[HSE06] wz-ZnO with a cation-site Mg concentration of 41.7%, cell and ions relaxed to zero stress, one Zn₂₈Mg₂₀O₄₈ SQS cell, single ferroelectric domain (remark: not checked against measurements): piezoelectric constant e33 = 1.36 C/m², piezoelectric constant e31 = -0.59 C/m², piezoelectric constant e15 = -0.42 C/m², piezoelectric constant e31,f of a clamped film = -1.30 C/m²
[r2SCAN+rVV10] wz-Al₀.₈₃Sc₀.₁₇N with a cation-site Y concentration of 4.17%, cell and ions relaxed to zero stress, one Al₃₈Sc₈Y₂N₄₈ SQS cell, single ferroelectric domain (remark: not checked against measurements): piezoelectric constant e33 = 1.96 C/m², piezoelectric constant e31 = -0.69 C/m², piezoelectric constant e15 = -0.32 C/m², piezoelectric constant e31,f of a clamped film = -1.59 C/m²
[LDA] wurtzite GaN with Gd on 16.7% of the cation sites, (0001) film at -1% biaxial strain, one quasi-random Ga40Gd8N48 cell, single domain (remark: not checked against measurements): piezoelectric constant e33 = 1.04 C/m², piezoelectric constant e31 = -0.63 C/m², piezoelectric constant e15 = -0.43 C/m², piezoelectric constant e31,f of a clamped film = -1.05 C/m²
[LDA] wurtzite AlN with La on 8.33% of the cation sites, (0001) film at +2% biaxial strain, one quasi-random Al44La4N48 cell, single domain (remark: not checked against measurements): piezoelectric constant e33 = 2.13 C/m², piezoelectric constant e31 = -0.57 C/m², piezoelectric constant e15 = -0.35 C/m², piezoelectric constant e31,f of a clamped film = -1.41 C/m²